{"compound": "amorphous SiO2 surface with an OH density of 4.1 nm⁻²", "system": "MoF6 adsorbed on a full inhibitor layer of ethanol (bound by EtOH + OH* → C2H5O* + H2O; 3.4 per nm²), 1.45 nm² cell, gas at 10 Pa", "method": "transition-state theory on HSE06-D3(BJ)//r2SCAN+rVV10", "remark": "not checked against measurements; one patch of a glass that a learned potential made; the slab has a lower form; with estimated vibrations", "base-10 logarithm of the equilibrium fractional coverage of the intact adsorbate at 400 °C, without reactions": -9.2}